{"formula": "Ti2Pt2GaSb", "sg": "I-42d", "xc": "DFT (LDA)", "average volume per atom [Å^3/atom]": 18}
{"formula": "ordered Mg₀.₆Zn₀.₄Se₀.₄Te₀.₆", "sg": "R3m", "case": "+3% (10-10) biaxial strain, out-of-plane dimension fixed", "xc": "DFT-PBEsol", "remark": "doubtful", "average high-frequency dielectric constant": 6.689, "orientationally averaged refractive index in the long-wavelength limit": 2.586}
{"formula": "Cs2TeI3Cl3", "sg": "Fmm2", "xc": "DFT-PBEsol", "remark": "doubtful", "orientationally averaged effective hole mass (harmonic average) [m_0]": 1.240}
{"formula": "AlGa₂Ir₃", "sg": "P4/mmm", "case": "+1.5% (001) biaxial strain, out-of-plane dimension fixed", "xc": "SevenNet-0 (machine-learned potential)", "remark": "without LO-TO splitting", "ω_max(Γ) [cm^-1]": 301}